Simulation summary

An O atom (bonded to 2 In and 1 Ga at 1.91 to 2.12 Å) in InGaZnO4 in a low-density amorphous state at 4.75 g/cm³ (melt-quench model no. 8, without defects) was studied in r²SCAN (remark: such values missed their lab check; a learned potential made the glass), where its electric quadrupole coupling constant C_Q of the O-17 nucleus equals 5.99 MHz and its EFG asymmetry parameter η equals 0.43.